First-principles data

Within HSE06 hybrid DFT, cubic Br6CrCs2Tl (Fm-3m, no. 225) is found to have a largest unsigned sphere-projected magnetic moment among chromium sites of 2.97 Bohr magnetons.
Within HSE06 hybrid DFT, monoclinic CoLi4MnO6 (C2, no. 5) is found to have a largest unsigned sphere-projected magnetic moment among manganese sites of 2.60 Bohr magnetons and a largest unsigned sphere-projected magnetic moment among cobalt sites of 0.97 Bohr magnetons.
orthorhombic BaO6PuTi2 (Pmmm, no. 47) was studied in HSE06 hybrid DFT, where its largest unsigned sphere-projected magnetic moment among plutonium sites equals 4.66 Bohr magnetons and its largest unsigned sphere-projected magnetic moment among titanium sites equals 0.34 Bohr magnetons.
orthorhombic O9RbU3 (Cmmm, no. 65) was studied in HSE06 hybrid DFT, where its largest unsigned sphere-projected magnetic moment among uranium sites equals 0.88 Bohr magnetons.
Within HSE06 hybrid DFT, tetragonal BiMnO4 (I4_1/amd, no. 141) is found to have a largest unsigned sphere-projected magnetic moment among manganese sites of 1.63 Bohr magnetons.
LiAc3Cr2O9 (C2) was studied in HSE06 hybrid DFT, where its largest unsigned sphere-projected magnetic moment among chromium sites equals 1.61 Bohr magnetons.
Within HSE06 hybrid DFT, rhombohedral Cr2NiO8Sr (R-3, no. 148) is found to have a largest unsigned sphere-projected magnetic moment among nickel sites of 1.70 Bohr magnetons.
orthorhombic AcFeO3 (Imma, no. 74) was studied in HSE06 hybrid DFT, where its largest unsigned sphere-projected magnetic moment among iron sites equals 3.97 Bohr magnetons.
orthorhombic AgIrO4Pd (Imma, no. 74) was studied in HSE06 hybrid DFT, where its largest unsigned sphere-projected magnetic moment among iridium sites equals 0.74 Bohr magnetons.
tetragonal Cl6CuFr2Mn (I4/mmm, no. 139) was studied in HSE06 hybrid DFT, where its largest unsigned sphere-projected magnetic moment among manganese sites equals 4.34 Bohr magnetons and its largest unsigned sphere-projected magnetic moment among copper sites equals 0.60 Bohr magnetons.
Within HSE06 hybrid DFT, orthorhombic MnO3Si (Pbcn, no. 60) is found to have a largest unsigned sphere-projected magnetic moment among manganese sites of 4.24 Bohr magnetons.
AgMnI4 (I-4) was studied in HSE06 hybrid DFT, where its largest unsigned sphere-projected magnetic moment among manganese sites equals 4.43 Bohr magnetons and its largest unsigned sphere-projected magnetic moment among iodine sites equals 0.11 Bohr magnetons.